Calculated properties

We ran PBEsol (partly with r²SCAN force constants) + T-matrix on Li in an interstitial position in zinc-blende GaAs (net charge +1 e) (remark: not checked against measurements; the defect's scattering is probably a little low; a charged defect's resonance can depend on the cell's size) and found that its lowest resonant phonon-scattering frequency, sharp or broad, from the scattering phase shifts is 3.2 THz.

When Na incorporated on the In sublattice in rhombohedral GaInZnO₄ (R3m, #160) (ordered cell, defect charge -2) is calculated with PBEsol (partly with r²SCAN force constants) + T-matrix (remark: not checked against measurements; the defect's scattering is probably a little low; a charged defect's resonance can depend on the cell's size; the change in the bonds probably reaches beyond the atoms calculated; the real, disordered material conducts heat much less well), the lowest resonant phonon-scattering frequency, sharp or broad, from the scattering phase shifts is 3.4 THz.

We ran r²SCAN + T-matrix on Al incorporated on the Ga sublattice in beta-Ga₂O₃ (Ga(tet) site, q = 0) (remark: not checked against measurements) and found that its lowest resonant phonon-scattering frequency, sharp or broad, from the scattering phase shifts is 5.8 THz.

We ran r²SCAN + T-matrix on interstitial Cu in MgO (Fm-3m) (charge +2, 1 unpaired electron) (remark: not checked against measurements; the defect's scattering is probably a little low; a charged defect's resonance can depend on the cell's size; leaves out scattering by the defect's spin or reorientation) and found that its lowest resonant phonon-scattering frequency, sharp or broad, from the scattering phase shifts is 1.7 THz.

When Ni on B's site in BN (F-43m) (neutral, 3 unpaired electrons) is calculated with HSE06 (partly with r²SCAN force constants) + T-matrix (remark: not checked against measurements; leaves out scattering by the defect's spin or reorientation; from a small supercell, whose images affect the defect strongly), the lowest resonant phonon-scattering frequency, sharp or broad, from the scattering phase shifts is 7.4 THz.

We ran r²SCAN + T-matrix on Be incorporated on the Ge sublattice in zinc-blende GeSi (ordered cell, defect charge -2) (remark: not checked against measurements; the real, disordered material conducts heat much less well) and found that its lowest resonant phonon-scattering frequency, sharp or broad, from the scattering phase shifts is 4.8 THz.

When H incorporated on the C sublattice in 4H-SiC (P6₃mc, #186) (polytype 4H, site C(k), defect charge -1, H off-site after relaxation) is calculated with HSE06 (partly with r²SCAN force constants) + T-matrix (remark: not checked against measurements; the defect's scattering is probably a little low; a charged defect's resonance can depend on the cell's size; from a small supercell, whose images affect the defect strongly; rough, as an atom is too loosely held to be harmonic), the lowest resonant phonon-scattering frequency, sharp or broad, from the scattering phase shifts is 2.6 THz.

We ran r²SCAN + T-matrix on a substitutional S impurity in diamond cubic Si (Fd3̄m, #227) (q = +1, 1 unpaired spin) (remark: not checked against measurements; leaves out scattering by the defect's spin or reorientation) and found that its lowest resonant phonon-scattering frequency, sharp or broad, from the scattering phase shifts is 2.5 THz.